* Ti4N3 (space group I4/mmm): r2SCAN meta-GGA energy of formation -1.7 eV/atom
* hexagonal Al3CoZr2 (space group P63/mmc): r2SCAN meta-GGA energy of formation -0.6 eV/atom
* orthorhombic In4Pt2Sr (space group Pnma): r2SCAN meta-GGA energy of formation -0.7 eV/atom
* monoclinic Zn2Ni3B (space group C2/m): r2SCAN meta-GGA energy of formation -0.3 eV/atom
* CuSbS (space group Pmn21): r2SCAN meta-GGA energy of formation -0.1 eV/atom
* orthorhombic HgSmRbTe3 (space group Cmcm): r2SCAN+rVV10 energy of formation -1.2 eV/atom
* Rb3Ca2PuO6 (space group C2/m): r2SCAN meta-GGA energy of formation -2.6 eV/atom
* orthorhombic Ga6AgSc (space group Cmmm): r2SCAN meta-GGA energy of formation -0.1 eV/atom
* FrTi2Br7 (space group P21/m): r2SCAN+U+rVV10 energy of formation -1.6 eV/atom
* monoclinic VPaO5 (space group C2/c): r2SCAN meta-GGA energy of formation -3.2 eV/atom
* orthorhombic Cu6Pd6La (space group Immm): r2SCAN meta-GGA energy of formation -0.3 eV/atom
* triclinic SnNi8As2 (space group P-1): r2SCAN meta-GGA energy of formation -0.2 eV/atom
* orthorhombic TaHgCs2Br6 (space group Pmmn): r2SCAN+rVV10 energy of formation -1.3 eV/atom
* Ti2IrPdCu2Ga2 (space group P-4m2): r2SCAN meta-GGA energy of formation -0.5 eV/atom
* tetragonal V3O7 (space group I4/mmm): r2SCAN+U energy of formation -2.3 eV/atom; vs measured: V3O7 (C2/c): formation enthalpy -2327.9 kJ/mol (298 K)
* Pd3(AsO4)2 (space group P-1): r2SCAN meta-GGA energy of formation -0.9 eV/atom
* tetragonal IrRuRbAs2 (space group I-4m2): r2SCAN meta-GGA energy of formation -0.6 eV/atom
* orthorhombic FeCsBP3O11 (space group Pnma): r2SCAN+U energy of formation -2.5 eV/atom
* RbSbP2S6 (space group P21): r2SCAN+rVV10 energy of formation -0.6 eV/atom
* Y2FeIrO7 (space group Imma): r2SCAN+U energy of formation -2.5 eV/atom
* monoclinic ErDyLi2S4 (space group P2/m): r2SCAN meta-GGA energy of formation -2.1 eV/atom
* Au3In2Bi2 (space group C2/m): r2SCAN+rVV10 energy of formation 0.0 eV/atom
* monoclinic AlAgBa3 (space group P21/m): r2SCAN meta-GGA energy of formation -0.2 eV/atom
* trigonal Hg2CaCs3Br9 (space group P-3m1): r2SCAN+rVV10 energy of formation -1.5 eV/atom